{"compound": "tetragonal In2SnTe", "space_group": "I-42d, no. 122", "method": "HSE06 with spin-orbit coupling", "SOC-included electronic gap at the HSE06 level [eV]": 0.33, "E_inv (HSE06, negative for inverted bands) [eV]": 0.34}